Calculated properties

transition-state theory on ωB97M-V//r2SCAN+rVV10 run on a-SiO₂ (4.1 OH/nm²), reaction O-H* + HfCp2Me2 → O-Hf(C5H5)2Me* + CH4 (HfCp2Me2 = bis(cyclopentadienyl)dimethylhafnium) at a full inhibitor layer of bis(dimethylamino)dimethylsilane (bound by SiMe2(NMe2)2 + H* → SiC4H12N* + C2H7N; 2.1 per nm²), less one molecule per cell,, 1.45 nm² cell, gas at 10 Pa (remark: not checked against measurements; one patch of a glass that a learned potential made; the reference layer relaxed to a lower form; the slab has a lower form; with estimated vibrations) finished: Arrhenius parameter E_a for the rate constant from the adsorbed state at 250 °C = 0.81 eV, log10 of the rate constant from the adsorbed state in s⁻¹ at 250 °C = 4.5, log10(k_−1/s⁻¹) for the reverse step at 250 °C = -10.6, E_A (Arrhenius) for volatile product desorption at 250 °C = 0.01 eV, log10 of the rate coefficient for desorption of the gaseous product in s⁻¹ at 250 °C = 12.5, log10 of the reaction probability at 250 °C = -5.1
transition-state theory on optB88-vdW//r2SCAN+rVV10 run on W(110) (clean surface), reaction HfCl4 → HfCl3* + Cl* at a full inhibitor layer of diethyl sulfide (bound by Et2S → C2H5S* + C2H5*; 2.7 per nm²), less one molecule per cell,, 1.48 nm² cell, gas at 10 Pa (remark: not checked against measurements; with estimated vibrations) finished: Arrhenius parameter E_a for the rate constant from the adsorbed state at 250 °C = 0.39 eV, log10 of the rate constant from the adsorbed state in s⁻¹ at 250 °C = 9.3, log10(k_−1/s⁻¹) for the reverse step at 250 °C = 11.8, log10 of the forward turnover frequency in s⁻¹ at 250 °C, neglecting the reverse reaction = 4.1
transition-state theory on rev-vdW-DF2//r2SCAN+rVV10 run on AlN(0001) with 75% of the surface Al atoms bearing NH₂ and 25% bearing NH₃, reaction N-H* + MoO2Br2 → N-MoO2Br* + HBr, 1.00 nm² cell, gas at 10 Pa (remark: this method missed its lab check on sticking probabilities; includes a surface proton's move; the polar slab has an unscreened field) finished: Arrhenius parameter E_a for the rate constant from the adsorbed state at 250 °C = 0.41 eV, log10 of the rate constant from the adsorbed state in s⁻¹ at 250 °C = 9.8
transition-state theory on rev-vdW-DF2//r2SCAN+rVV10 run on Ru(0001) (clean surface), reaction RuCp2 → C10H9Ru* + H* (by C-H scission; RuCp2 = bis(cyclopentadienyl)ruthenium) at a full inhibitor layer of aniline (bound by aniline → C6H6N* + ½ H2; 1.9 per nm²), 1.57 nm² cell, gas at 10 Pa (remark: not checked against measurements; with estimated vibrations) finished: Arrhenius parameter E_a for the rate constant from the adsorbed state at 250 °C = 0.29 eV, log10 of the rate constant from the adsorbed state in s⁻¹ at 250 °C = 9.3, log10(k_−1/s⁻¹) for the reverse step at 250 °C = 6.0, log10 of the reaction probability at 250 °C = -0.8
transition-state theory on rev-vdW-DF2//r2SCAN+rVV10 run on amorphous Al2O3 with 7.2 OH per nm², reaction Ru(tmm)(CO)3 → Ru(tmm)(CO)2* + CO (Ru(tmm)(CO)3 = tricarbonyl(trimethylenemethane)ruthenium) at a full inhibitor layer of aniline (bound by aniline + OH* → C6H6N* + H2O; 4.5 per nm²), 1.11 nm² cell, gas at 10 Pa (remark: not checked against measurements; a surface atom is drawn up, over an unknown barrier; from a constrained structure, not a true saddle; one patch of a glass that a learned potential made; the slab has a lower form; with estimated vibrations) finished: Arrhenius parameter E_a for the rate constant from the adsorbed state at 250 °C = 6.58 eV, log10 of the rate constant from the adsorbed state in s⁻¹ at 250 °C = -50.0, log10 of the reaction probability at 250 °C = -64.6
transition-state theory on r2SCAN+rVV10 run on a-HfO₂ (6.7 OH/nm²), reaction O-H* + AsH3 → O-AsH2* + H2, 1.19 nm² cell, gas at 10 Pa (remark: this method missed its lab check on sticking probabilities; a lower path may exist; one patch of a glass that a learned potential made; with estimated vibrations) finished: Arrhenius parameter E_a for the rate constant from the adsorbed state at 250 °C = 2.30 eV, base-10 logarithm of the Arrhenius A factor for reaction from the adsorbed precursor state in s⁻¹ at 250 °C = 11.7, log10 of the rate constant from the adsorbed state in s⁻¹ at 250 °C = -10.4, log10(k_−1/s⁻¹) for the reverse step at 250 °C = -0.5, log10 of the reaction probability at 250 °C = -21.1
transition-state theory on ωB97M-V//r2SCAN+rVV10 run on hydroxylated monoclinic ZrO₂ (1̄11) surface with a bridging OH density of 4.5 nm⁻², reaction O-H* + Ru(EtCp)2 → O-Ru(EtCp)* + EtCpH (Ru(EtCp)2 = bis(ethylcyclopentadienyl)ruthenium), 1.33 nm² cell, gas at 10 Pa (remark: r2SCAN+rVV10 missed its lab check on sticking probabilities) finished: Arrhenius parameter E_a for the rate constant from the adsorbed state at 250 °C = 2.13 eV, log10 of the rate constant from the adsorbed state in s⁻¹ at 250 °C = -8.5, log10(k_−1/s⁻¹) for the reverse step at 250 °C = 7.8, log10 of the reaction probability at 250 °C = -15.9
transition-state theory on rev-vdW-DF2//r2SCAN+rVV10 run on Cu(111) (clean surface), reaction RuCp2 → C10H9Ru* + H* (by C-H scission; RuCp2 = bis(cyclopentadienyl)ruthenium), 0.88 nm² cell, gas at 10 Pa (remark: this method missed its lab check on sticking probabilities) finished: Arrhenius parameter E_a for the rate constant from the adsorbed state at 250 °C = 0.89 eV, log10 of the rate constant from the adsorbed state in s⁻¹ at 250 °C = 3.7, log10(k_−1/s⁻¹) for the reverse step at 250 °C = 6.3, log10 of the reaction probability at 250 °C = -7.7